Simulation summary

With r2SCAN, we obtain for HfMn<sub>3</sub>P<sub>2</sub> in #12 a partial DOS of Hf 5d states at E<sub>F</sub> per eV and Hf atom of 0.44, a partial DOS of Mn 3d states at E<sub>F</sub> per eV and Mn atom of 0.58 and a partial DOS of P 3p states at E<sub>F</sub> per eV and P atom of 0.11.